First-principles data

formula & case & theory & remark & result \\
\hline
gas-phase reaction [BMe2Cl]2 → 2 BMe2Cl & - & ωB97M(2)//PBE0-D3(BJ) & not checked against measurements; the dimer is a loose pair & enthalpy change of dissociation at 298 K 10.9 kJ/mol \\
hydroxylated α-cristobalite SiO₂(101) with 4.9 single silanols per nm² & reaction O-SiMe3* + AlMe2(OiPr) → O-AlMe(OiPr)* + SiMe4 (inhibitor's displacement; following O-H* + SiMe3(NMe2) → O-SiMe3* + HNMe2; the grafted Si is bonded to one O of the surface), surface supercell of 1.63 nm² & HSE06-D3(BJ)//r2SCAN+rVV10 & not checked against measurements & E_ads of the unreacted molecule (negative = bound) -1.60 eV; reaction energy from separated reactants to separated products -1.23 eV; reaction energy at the most stable site found, from separated reactants to separated products -1.50 eV; energy of reaction from isolated reactants to adsorbed products, before any product desorbs -1.77 eV; ΔE_des of the gaseous product 0.55 eV \\
otherwise hydrogen-terminated Si(001) 2x1 surface & reaction Si2H6(g) → SiH3* + SiH3* (dissociative adsorption; SiH3 goes to the Si atom and SiH3 to the Ga atom) at the two atoms of one dimer (bare Si and bare Ga), surface supercell of 2.36 nm² & HSE06-D3(BJ)//r2SCAN+rVV10 & not checked against measurements; its electronic state is in doubt & reaction energy from separated reactants to product -1.33 eV \\
gaseous NiCl2(PH3) & - & r2SCAN-D4//PBE0-D3(BJ) & a ground state's spin is unsure & EBS − ET (broken-symmetry singlet vs triplet) 16.9 kJ/mol \\